Compound & Symmetry & Method & Remark & Result \\
\hline
monoclinic YLuFe$_{2}$CGe$_{2}$ & Cm & r²SCAN & - & density ρ 8.102 g/cc; mean nearest-neighbour distance 2.149 Å; a-axis length 10.57 Å; cell length b 3.927 Å; lattice parameter c 6.722 Å; conventional unit cell angle β 128.5 ° \\
hexagonal Mg$_{3}$Ni$_{2}$PdGa$_{3}$ & P-6 & optPBE-vdW & doubtful: it relaxed to a cell whose proportions differ from the given one's by over 8% & density of states within about 0.2 eV of the Fermi energy 0.455 states/eV per atom \\